First-principles data

Calculations on crystalline TiN on amorphous HfO2 with 2 O/nm² between them with r²SCAN (remark: a learned potential made the glass) yield a work function of the parted electrode of 4.627 eV and a unrelaxed work of separation of 3.225 J/m².

With r²SCAN, we obtain for a film of crystalline Ti3Ta on amorphous ZrO2 (remark: a learned potential made the glass) a work function of the parted electrode of 4.091 eV and a unrelaxed work of separation of 5.347 J/m².

With r²SCAN, we obtain for a film of crystalline IrNb on amorphous Al2O3, with 7 O/nm² at the interface (remark: a learned potential made the glass) a work function of the parted electrode of 4.892 eV and a unrelaxed work of separation of 2.574 J/m².

Calculations on crystalline Ti3Nb on amorphous HfO2 with r²SCAN (remark: a learned potential made the glass) yield a work function of the parted electrode of 3.973 eV and a unrelaxed work of separation of 4.230 J/m².